Formula; Space group; Functional; Volume [Å^3/atom]
NbSCl; R3m, #160; r²SCAN+rVV10; 19.4
Ba2GeC3H2; R-3m, #166; r2SCAN meta-GGA; 18.2